1. V_O with added N near the a-SiO2/a-InGaZnO4 interface, 1.3 angstroms inside the InGaZnO4 (amorphous) from interface 1: DFT-HSE06 (remark: one site in one model; the passivant doesn't stay bonded at the defect) total spin moment in charge state +4 1 Bohr magnetons, shortest bond length of the N atom, to O, charge state +4 1.125 Å, IAO-based partial atomic charge on N at total charge +4 0.17 e, Hirshfeld spin moment of the N atom carrying the most spin, charge state +4 0.46 Bohr magnetons